Simulation summary

[r²SCAN molecular dynamics] amorphous SiO2 slab bearing 1.4 free OH groups per square nanometer, one impact of a neutral 25 eV Kr atom, incident along the normal, on a line that passes 0.34 Å from O 0.6 Å below the top and 1.46 Å from Si 1.2 Å below the top, slab at 0 K (remark: not checked against measurements; a longer run might end differently; one trajectory, not a mean; a learned potential made the glass): relaxed retained-Kr depth below the host's top atom, negative above it = 0.6 Å, distance from the Kr that stays to the nearest H atom (after relaxing) = 3.11 Å, broken-bond count in the slab among the atoms that remain, after relaxation = 0.00, number of bonds created between the surviving slab atoms after relaxation = 0.00